DFT (r2SCAN) gives the (102) surface of Ti3Re2Pt (space group P4/mmm) a workfunction of 4.2 eV.

DFT (r2SCAN) predicts that the (10-10) surface of LaPdSn (space group P-62m) has a workfunction of 2.7 eV.

DFT (r2SCAN) predicts that the (411) surface of Nb5GaSn2 (space group I4/mcm) has a workfunction of 4.2 eV.

DFT-PBEsol predicts that the (001) surface of NbPt3 (space group Pmmn) has a workfunction of 5.3 eV.

DFT-PBEsol gives the (10-12) Ti2TlC MAX phase surface a workfunction of 3.4 eV.

DFT (r2SCAN) predicts that the (11-1) monoclinic TiGeSi surface (space group C2/c, no. 15) has a workfunction of 4.4 eV.

DFT-PBEsol predicts that the (031) surface of ScO (space group Pmmn) has a workfunction of 3.3 eV.

DFT (r2SCAN) predicts that the (121) orthorhombic Ti4Mo2Si5 surface (space group Ibam, no. 72) has a workfunction of 3.8 eV.

DFT-PBEsol predicts that the (11-22) hexagonal Hf5Ge3 surface (space group P6_3/mcm, no. 193) has a workfunction of 3.9 eV.

DFT (r2SCAN) gives the (321) bcc cobalt surface a workfunction of 4.5 eV. Measurements on Co (phase not stated) find a work function of 5 eV (typical literature value).

DFT (r2SCAN) predicts that the (110) orthorhombic HfRhGa surface (space group Pnma, no. 62) has a workfunction of 4.1 eV.

DFT (r2SCAN) gives the (10-10) trigonal PtCuSn2 surface (space group P-3m1, no. 164) a workfunction of 4.5 eV.

r2SCAN+rVV10 predicts that the (001) tetragonal GaSb2Te surface (space group P4/mmm, no. 123) has a workfunction of 4.5 eV.

DFT (r2SCAN) gives the (10-13) surface of Mn2Co3Al (space group P-3m1) a workfunction of 4.5 eV.

DFT (r2SCAN) predicts that the (0001) surface of Th5Pb4 (space group P63/mcm) has a workfunction of 3.4 eV.

DFT (r2SCAN) predicts that the (101) orthorhombic ZrPtSi surface (space group Pnma, no. 62) has a workfunction of 3.7 eV.

DFT-PBEsol gives the (01-12) surface of Mo3N2 (space group R-3m) a workfunction of 4.5 eV.

r2SCAN+rVV10 predicts that the (111) cubic Hf2OsIr surface (space group Fm-3m, no. 225) has a workfunction of 3.9 eV.

DFT (r2SCAN) gives the (100) cubic ScNi4Sn surface (space group F-43m, no. 216) (spin polarization neglected) a workfunction of 3.7 eV.

DFT (r2SCAN) predicts that the (10-10) hexagonal V2InN surface (space group P6_3/mmc, no. 194) has a workfunction of 3.9 eV.

r2SCAN+rVV10 predicts that the (01-15) rhombohedral Er4Sb3Se surface (space group R-3m, no. 166) has a workfunction of 3.7 eV.

DFT (r2SCAN) gives the (110) tetragonal ordered Ta0.625Nb0.375 surface (space group P4/mmm, no. 123) a workfunction of 4.7 eV.

DFT-PBEsol predicts that the (010) monoclinic Zr5N2 surface (space group C2/c, no. 15) has a workfunction of 3.5 eV.

r2SCAN+rVV10 gives the (11-20) hexagonal BaCu2Al3 surface (space group P6/mmm, no. 191) a workfunction of 3.7 eV.